DFT results

Crystal	Case	Method	Remark	Result
SiH$_4$* → SiH$_3$* + H* on Ru(0001) already carrying 7.9 × 10¹⁴ O adatoms/cm²	supercell area of 1.02 nm²	r2SCAN+rVV10//rev-vdW-DF2	not checked against measurements; it may split as it lands	Δ$_r$E for separately adsorbed species 0.02 eV
clean molybdenum (110) surface	reaction GaMe3 → GaMe2* + Me* (GaMe3 = trimethylgallium) at a full inhibitor layer of aniline (bound by aniline → C6H6N* + ½ H2; 2.6 per nm²), surface cell area 1.54 nm²	r2SCAN+rVV10	not checked against measurements; the inhibitors move aside, over an unknown barrier	ΔE$_r$ for forming the adsorbed products from the non-interacting reactants 0.39 eV
Si(111) covered by 1 ML H (one per top Si atom)	etch step (*Si)SiCl3 + HCl(g) → *SiH + SiCl4(g) (HCl breaking the last Si-Si back bond; once the site has reacted with 2 HCl), 1.15 nm² supercell	HSE06-D3(BJ)//r2SCAN+rVV10	not checked against measurements; other bonds change too	reaction energy to the adsorbed products, referenced to the separated reactants, excluding desorption -0.72 eV
reaction Ir(MeCp)(cod)* + O* → Ir(cyclo[CCH2CH2CHCHCH2CH2CH])(MeCp)* + OH* on Ir(211)	cod: 1,5-cyclooctadiene	RPBE//rev-vdW-DF2	this method puts whole depositions too far uphill	Δ$_r$E for separately adsorbed species -1.16 eV
amorphous Si$_2$N$_2$O network	reaction Si-O + HBr → Si-Br + H-O of one molecule with one Si-O bond, avg. over 3 typical bond sites	rev-vdW-DF2 on r2SCAN+rVV10 geometries	the same calculation in r2SCAN+rVV10 missed its lab check on reaction energies; a learned potential made the glass; many such bonds gave no path; at some sites the attacked bond doesn't fully break	E(product) − E(empty glass) − E(free molecule) 1.87 eV
the reaction NH2* → NH* + H* on Si-terminated IrSi(011) (axes b < a < c)	-	r2SCAN+rVV10//rev-vdW-DF2	not checked against measurements	Δ$_r$E for separately adsorbed species 0.96 eV
amorphous Si3N4 with 4.3 NH2 and 4.3 NH per nm²	reaction N-H* + TaCl5 → N-TaCl4* + HCl, 1.16 nm² cell	HSE06-D3(BJ)//r2SCAN+rVV10	not checked against measurements; its edge-sharing tetrahedra may be unusually reactive; one patch of a glass that a learned potential made; the slab has a lower form	energy of the separated products relative to the separated reactants -1.05 eV
clean tungsten (110) surface	reaction Mo(NtBu)2(NMe2)2 → Mo(NtBu)2(NMe2)* + NMe2* (Mo(NtBu)2(NMe2)2 = bis(tert-butylimido)bis(dimethylamido)molybdenum) at a full inhibitor layer of 3-hexyne (bound by hexyne → C6H9* + ½ H2; 3.4 per nm²), surface cell area 1.48 nm²	optB88-vdW//r2SCAN+rVV10	not checked against measurements; a product has no bond to the surface, and might desorb	ΔE$_r$ for forming the adsorbed products from the non-interacting reactants 2.33 eV